Computed values

r2SCAN gives Mn3Ga2Al2 (C2/m, #12) a worst-axis ρ0λ of 29.2 ×10⁻¹⁶ Ω m².

r2SCAN gives Pd7AuGe2 (I4/mmm, #139) a worst-axis ρ0λ of 15.1 ×10⁻¹⁶ Ω m².

r2SCAN gives Mg3Pd2As2 (Pbcm, #57) a worst-axis ρ0λ of 76.9 ×10⁻¹⁶ Ω m².

r²SCAN+rVV10 gives VAsTe4 (C2/m) a worst-axis ρ0λ of 129 ×10⁻¹⁶ Ω m² and a spin polarization of the current of -50 %.

r2SCAN predicts that Y3Ni3Ge (C2/m) has a worst-axis ρ0λ of 40.1 ×10⁻¹⁶ Ω m².

r2SCAN gives YRu2Ge2 (I4/mmm, #139) a worst-axis ρ0λ of 19.3 ×10⁻¹⁶ Ω m².

r2SCAN predicts that Ba2Au5Ge2 (P4/mmm) has a worst-axis ρ0λ of 47.7 ×10⁻¹⁶ Ω m².

r²SCAN+rVV10 gives NiPd2Se6 (C2/m, #12) a worst-axis ρ0λ of 43.2 ×10⁻¹⁶ Ω m².

r2SCAN predicts that YZrNi2 (Amm2, #38) has a worst-axis ρ0λ of 15.0 ×10⁻¹⁶ Ω m².

r2SCAN predicts that TiMoB (Cmcm, #63) has a worst-axis ρ0λ of 24.3 ×10⁻¹⁶ Ω m².

r2SCAN predicts that ZnGa5Al4 (C2/m, #12) has a worst-axis ρ0λ of 10.4 ×10⁻¹⁶ Ω m².

r²SCAN+rVV10 gives NiS2 (R-3m) a worst-axis ρ0λ of 43.3 ×10⁻¹⁶ Ω m².